Simulation summary

inverse trirutile Mn2TeO6 [P42/mnm, tetragonal] was studied in r2SCAN+U, where its energy of formation equals -1.66 eV/atom.
Li2SrBeF6 [F222, orthorhombic] was studied in HSE06, where its energy of formation equals -3.40 eV/atom.
BaLaNiTcO6 [P1, triclinic] was studied in r2SCAN+U, where its energy of formation equals -2.50 eV/atom.
V3HO3 [Pm-3m] was studied in PBE, where its energy of formation equals -1.75 eV/atom.